| Formula | Symmetry | Case | Functional | Remark | Result |
|---|---|---|---|---|---|
| Ru2Al3 | I4/mmm | Be on Al's site, the lowest of the inequivalent sites | PBEsol on r2SCAN geometries | not checked against measurements | defect formation energy of dissolved Be, chemical potentials fixed by bulk Be and bulk Al 0.85 eV |
| AlRh | Pm-3m, cubic | Ir-on-Rh substitution | r2SCAN | not checked against measurements | defect formation energy of dissolved Ir, chemical potentials fixed by bulk Ir and bulk Rh 0.24 eV |
| ordered inverse spinel O4SnZn2 | P4122, tetragonal | Li-on-Zn substitution, 4a site, CN = 6 (O), d_avg = 2.12 Å | r2SCAN | - | unpaired electron number in the q = +1 state 0.0; unpaired electron number in the q = 0 state 1; unpaired electron number in the q = -1 state 0.0 |
| N on Si's site near the interface of pseudomorphic Si0.75Ge0.25 on Si(001) | - | 7.9 Å into Si0.75Ge0.25 from interface 1, local environment 1 Ge + 3 Si | HSE06 | one site in one model; this method missed its lab check | thermodynamic transition level ε(0/-1) relative to the Si valence band maximum 0.84 eV; trap level depth E_c − E_t for the 0/-1 transition, relative to E_c of silicon 0.29 eV |
| aqueous [Mn(C3H4N2)2(H2O)5]²⁺ | - | pentagonal bipyramidal, sextet, ligand bound by 2 ring N, protonated at ring N ×2; ligand, in any protonation state: pyrazole | B3LYP-D4/C-PCM with no outer waters | - | highest harmonic frequency 3842 cm-1 |
| beta-Ga2O3 | C2/m | Mg on Ga's site next to Sn on Ga's site, in its lowest form at each charge | HSEsol | not checked against measurements | defect relaxation volume for q = 0 8.6 Å^3; slope of the defect formation energy versus biaxial strain in the (001) plane (tensile positive) for charge state 0 -142 meV/%; slope of defect formation energy vs. axial tensile strain, uniaxial stress in the [100] direction, q = 0 -32 meV/% |
| α-quartz SiO2 | P3221 | Al on Si's site next to interstitial Na, charge 0, atom: Na with 6 O at 2.16 to 2.65 Å, part of the defect | r2SCAN ΔSCF | such values missed their lab check, which had only other elements | Na 1s binding energy minus that of interstitial sodium in charge state +1 -1.21 eV; initial-state contribution to the Na 1s core-level shift relative to interstitial Na in charge state +1 -1.18 eV; final-state contribution to the Na 1s core-level shift relative to interstitial Na in charge state +1 -0.03 eV |
| interstitial H at the Si-terminated NiSi2(111)/N-terminated TiN(111) coincidence interface | - | one solute atom per 0.88 nm², with TiN strained -2.8% and -2.8% to fit a 7:12 surface-cell match at 10.9° rotation | PBEsol | the same calculation in r2SCAN missed its lab check; an idealized interface, with no sites tried inside the TiN; the conductor would break within itself first; the fracture surfaces are metastable | free-surface minus interface segregation energy per solute atom (Rice-Wang, negative = embrittling), with the solute on the NiSi2 fracture surface -0.54 eV |